We ran SevenNet-0 (machine-learned potential) on Nb15Co (space group Cmmm) (remark: without LO-TO splitting) and found that its top optical phonon is 168 cm⁻¹.